When ZrVC₂ (10-10) (R-3m, #166) (5.4 Å thick) is calculated with PBEsol, the mean NN distance is 1.986 Å, the height difference between the highest and lowest nuclei in the film is 4.492 Å and the minimum interatomic distance is 1.835 Å.

We ran TPSS on a neutral Pt vacancy (site 3 of 3) in Pt3PdSi2 (C222) (24-atom cell) and found that its DOS within ~0.4 eV of EF is 0.343 states/eV per atom.

We ran r2SCAN on the (11-20) surface of Ag2PdSn (P3m1) (7.7 Å film) (remark: doubtful: it includes the strain energy of another functional's geometry) and found that its surface energy per unit area is 0.69 J/m².

We ran HSE06@PBE on antifluorite dilithium sulfide (111) (Fm-3m, #225) (9.9 Å thick) and found that its computed direct gap Eg,dir is 4.385 eV.

When a two-dimensional (2D) nanosheet of HfTaTe₄ (P2/m, #10) (layer count 2) is calculated with PBE+rVV10L, the computed bandgap energy is 0.00 eV.

We ran PBE on the (010) surface of Ta3CN2 (Ama2) (13.6 Å film) and found that its E_vac − EF is 4.62 eV.

We ran PBE0@PBE on the (11-20) surface plane of magnesium silicon nitride (MgSiN₂) (P3m1, #156) (6.2 Å thick) and found that its conduction band minimum below the vacuum level is 2.42 eV.

When a V(Nb)[0] center in a sheet of niobium(IV) selenide (NbSe₂) (36-atom host supercell) is calculated with PBE, the DOS within ~0.4 eV of EF is 0.491 states/eV per atom.

When ordered W₀.₅Mo₀.₅O₃ (Pmn2₁, #31) is calculated with rev-vdW-DF2, the V/N is 12.7 A^3/atom.

We ran r2SCAN+D3(BJ)-ATM on ZrTa3C4 (Pm-3m) and found that its incompressibility is 317 GPa.

We ran RPBE on a sheet of InGa2Sb3Te9 (remark: doubtful) and found that its conduction band minimum below the vacuum level is 4.48 eV.

When r-BN (R3m) is calculated with vdW-DF2, the harmonic average of the effective mass of holes over crystal directions is 1.004 m0.